Crystal; Symmetry; System; Method; Remark; Result
Na4FeO3; Cc; -; r2SCAN+U and HSE06; -; wavenumber of the highest-lying longitudinal polar phonon 647 1/cm
CdGa4Sb4Se; R3m; electrons; r2SCAN with spin–orbit coupling; The undoped crystal's own electrons and holes change the coefficient by 10 μV/K or more up to 10¹⁸ per cm³ at 600 K and up to 10¹⁸ at 900 K, and the second set's often at heavier doping and lower temperature too. Those values hang on the gap, and on giving electrons and holes the same relaxation time. r2SCAN usually makes a gap too narrow. HSE06 gives these bands a gap of 0.60 eV; "Seebeck coefficient at 600 K and a carrier concentration of 1e+18 cm⁻³ -225 μV K⁻¹; Seebeck coefficient at 600 K and a carrier concentration of 1e+19 cm⁻³ -160 μV K⁻¹; Seebeck coefficient at 600 K and a carrier concentration of 1e+20 cm⁻³ -122 μV K⁻¹"